Q: What does r2SCAN give for S at the Σ11 (113)[11̄0] symmetric tilt grain boundary of fcc Ag (most favorable segregation site, 1 solute per 0.70 nm²)?
A: The d_min(S-Ag) at the S solute is 2.70 angstrom, the Bader charge of solute S is -0.70 e and the sulfur solute atomic volume from Voronoi analysis is 17.9 Å³.